DFT results

r2SCAN+rVV10 gives the ligand transfer F* + SiCl2(CH3)2 → Cl* + SiFCl(CH3)2, which hands Cl to a top Sc atom (originally bonded to 5 F) on ScF$_3$(100) at its fivefold site (in-plane supercell area: 1.62 nm2) a r(Cl-Sc) at the TS, bond formed of 2.53 Å, a r(Si-F) at the TS, bond formed of 2.04 Å, a r(Si-Cl) at the TS, bond broken of 2.42 Å and a lower bound on ν‡, the imaginary frequency at the saddle point of 117 1/cm.